Ni(PF3)4_ads → Ni(PF3)3_ads + PF3_ads on the Ni/Si-terminated (111) face of NiSi (areal density of preadsorbed Si = 2.6 nm⁻²), A = 1.54 nm²; harmonic transition-state theory on rev-vdW-DF2 (remark: this method missed its lab check on clean surfaces' barriers; may be too fast, as any rise to the separated fragments isn't counted); log10 of the forward rate constant in s⁻¹ (200 °C): 2.8; log10 of the forward rate constant in s⁻¹ (300 °C): 4.6; log10 of the forward rate constant in s⁻¹ (400 °C): 5.9; log10 of the reaction probability per collision from the gas (300 °C): -8.1
regular Hf atom (as a self-trapping site) near the interface of HfO2/SiO2 on Si(001) (model 2), site bound to 6 O in a-HfO2, 5.0 Å away from interface 2, the first between SiO2 and HfO2; hybrid DFT (HSE06) (remark: one site in one model); net spin moment (charge state 0): 0.00 μB
bare TiN(100), Cl atom (in Cl3Si; bonded to Si; one of 2 alike) of the adsorbed product of the step Si2Cl6 → SiCl3* + SiCl3* (SiCl3 = trichlorosilyl), coverage 0.86 per nm²; r²SCAN on r²SCAN+rVV10 geometries (remark: the product may have lower forms; a charge-transfer final state, so the main line may lie higher); Bader charge of Cl (with the core hole, counting its charge): -0.05 e; adsorbate's gain of Bader electrons with the core hole (which overstates the charge transfer): 0.57
Rh (space group Fm-3m), cleavage through a sheet of interstitial H in the (111) plane, 15.99 H per nm² or 1 per primitive cell of the plane, neutral cell, cut between atomic planes 2.19 Å apart; r²SCAN+rVV10 on r²SCAN geometries (remark: not checked against measurements); relaxed work of separation (both faces together): 3.29 J/m²
hydroxylated (-111) surface of monoclinic HfO2 (2.3 terminal OH/nm², 2.3 bridging OH/nm², 2.3 H2O/nm²), surface Hf atom (bonded to 6 O, and to F of the adsorbate; 2.0 Å below the adsorbate-free surface's top heavy atom; one of 2 alike) beside intact adsorbed MoF6, at a coverage of 0.76/nm²; PBEsol ΔSCF on r²SCAN+rVV10 geometries (remark: its lab check passed, but had no case like this; its calibration, in a metal, may not carry over; a bond of the surface opens; less sure for a transition metal in a compound); core-level Hf 4f7/2 binding energy (from the vacuum level of the adsorbate-free surface, calibrated to one measured line): 20.76 eV
amorphous In-Ga-Zn oxide (In:Ga:Zn = 1:1:2), O atom (bonded to 1 Ga and 3 Zn; 2.99 Å from the defect) at an O vacancy holding two H (charge +2; as one H on metal and a hydroxyl; the missing O was bonded to 2 In and 2 Zn; nearest metals Zn at 1.9 Å, In at 2.2 Å, In at 2.5 Å, Zn at 2.6 Å and Ga at 3.3 Å); DFT (r2SCAN) (remark: such values missed their lab check; a learned potential made the glass); quadrupole coupling C_Q of ¹⁷O: 4.11 MHz; field-gradient asymmetry η: 0.68
monoclinic ZrO2 (space group P21/c), C on O's site next to N on O's site, charge +1, at a 3-fold site of O, C1 symmetry, local vibrational mode: the only one, mainly a stretch of N-C; DFT (r2SCAN) (remark: its lab check passed, but had no case like this); harmonic wavenumber: 1506 cm-1; harmonic wavenumber (¹⁵N in place of ¹⁴N at the defect's N): 1484 cm-1; harmonic wavenumber (¹³C in place of ¹²C at the defect's C): 1473 cm-1
reaction SiH2I2* → SiHI2* + H* on Si-terminated NiSi2(111) precovered with 1.7 PF3 per nm², A = 1.15 nm²; harmonic transition-state theory on RPBE//rev-vdW-DF2 (remark: an adsorbed state may be short-lived; the reactant is unbound in this method, so this means little); log10 of the forward rate constant in s⁻¹ (200 °C): 6.0; log10 of the forward rate constant in s⁻¹ (300 °C): 7.1; log10 of the forward rate constant in s⁻¹ (400 °C): 7.9
gaseous Cr(C6H6)(CO)2, name: (benzene)dicarbonylchromium; PBE0-D3(BJ)//ωB97X-D3(BJ) (remark: not checked against measurements; a ground state's spin is unsure); vertical ionization energy: 6.63 eV; adiabatic ionization energy: 6.15 eV; vertical electron affinity: 0.64 eV; adiabatic electron affinity: 0.97 eV
ZnO, defect pair of an interstitial H atom and an In dopant on a Zn site (H_i–In_Zn), M_tot = 1 μ_B at q = +1, M_tot = 0 μ_B at q = 0, metastable state at q = +1; hybrid DFT (HSE06) (remark: one charge is never the lowest (negative U); the pair isn't bound at some charges); transition level above valence band (+1/0): 1.25 eV; transition level below conduction band (+1/0): 1.29 eV
α-GeSe (space group Pnma), Si on Se's site; r²SCAN+rVV10 with HSE06 band edges (remark: a charge may not be stable; a further charge may be stable); highest stable charge: 2 e
solid Ti(C12H14NO)2(NMe2)2 (C12H14NO has SMILES CC([O-])=CC(C)=Nc1ccc(C)cc1), hypothetical P21/c molecular crystal with 4 formula units in the primitive cell, packing taken from the Hf analog; PBE0-D4//rev-vdW-DF2 (remark: the same calculation in rev-vdW-DF2 missed its lab check on differences between like compounds); static sublimation energy (no vibrations): 134.6 kJ/mol; sublimation enthalpy at 298 K (estimated as the static energy minus 2RT): 129.6 kJ/mol; D4 dispersion part of the static sublimation energy: 164.2 kJ/mol
reaction between H3PO4 and In(OH)2(OInF2(H2O))(H2O) forming P(O)(OH)2(OInF2(H2O)) and In(OH)3(H2O) in aqueous solution, pure water as a continuum only, non-dissociated solutes at 1 mol/L; LC-ωPBE-D3(BJ)/SMD//B3LYP-D4 (remark: checked against only a few measurements); Gibbs energy of reaction at 25 °C: 5.5 kJ/mol
GaN, defect pair of a S dopant on a N site and a Ca dopant on a Ga site (SN–CaGa), charge 0, C3v symmetry, local vibrational mode: the highest of 2, 2-fold degenerate, in a phonon gap; DFT (r2SCAN) (remark: its lab check passed, but had no case like this); isotope shift of the harmonic wavenumber (³⁴S in place of ³²S at the defect's S): -8.4 cm-1
AlN, defect pair of a Li dopant on an Al site and a Hf dopant on an Al site (LiAl–HfAl), charge +1, spin 1, about Cs symmetry, nucleus: Hf with 5 N at 1.99 to 2.82 Å, part of the defect, 4.43 Å from the atom with the most spin; hybrid DFT (HSE06); net spin on the atom (in its Voronoi cell): 0.003 electrons; net p spin on the atom (in its PAW sphere): 0.001 electrons; net d spin on the atom (in its PAW sphere): 0.003 electrons
β-Ga2O3 (space group C2/m), C on O's site next to interstitial H, on the O site with 3 Ga neighbours at a mean 1.91 Å, net spin 1 μB at charge 0 and 0 μB at charge -1; HISS (remark: one charge is never the lowest (negative U); the host also self-traps holes; such barriers missed their lab check, and real ones can be far lower); Marcus capture barrier (hole capture at charge -1): 0.68 eV